the La-Ir-Al compound La₂Ir₃Al (R3̄m) was studied in r2SCAN meta-GGA, where its unscreened free-electron (Drude) plasma energy equals 3.78 eV, its first (lowest) plasmon energy equals 12.77 eV, its α_s (opaque sample) equals 44 %, its visible transmittance T_vis at a film thickness of 10 nm equals 21 %, its width of the photon-energy range with hyperbolic dispersion equals 0.00 eV and its average imaginary part of the interband relative permittivity (800–2500 nm) equals 32.

Within r2SCAN meta-GGA, lanthanum gold zinc germanide (La₂AuZn₃Ge₄) (P4̄m2) is found to have an unscreened free-electron (Drude) plasma energy of 4.51 eV, a smallest eigenvalue of the unscreened plasma frequency tensor of 1.74 eV, a first (lowest) plasmon energy of 14.03 eV, a plasmonic quality factor −ε_1/ε_2 at 633 nm of 0.05, an α_s (opaque sample) of 39 % and a visible transmittance T_vis at a film thickness of 10 nm of 18 %.

Within r2SCAN meta-GGA, Ti₆C₃O₂ (C2/m) is found to have an unscreened free-electron (Drude) plasma energy of 2.94 eV, a smallest eigenvalue of the unscreened plasma frequency tensor of 2.63 eV, a first (lowest) plasmon energy of 11.61 eV, a plasmonic quality factor −ε_1/ε_2 at 633 nm of 0.22, an α_s (opaque sample) of 42 % and a visible transmittance T_vis at a film thickness of 10 nm of 33 %.

Within r2SCAN meta-GGA, scandium indium sulfide (Sc₂InS) (R3̄m) is found to have an unscreened free-electron (Drude) plasma energy of 3.75 eV, a smallest eigenvalue of the unscreened plasma frequency tensor of 3.07 eV, a first (lowest) plasmon energy of 7.13 eV, a plasmonic quality factor −ε_1/ε_2 at 633 nm of 0.12, an α_s (opaque sample) of 46 % and a visible transmittance T_vis at a film thickness of 10 nm of 29 %.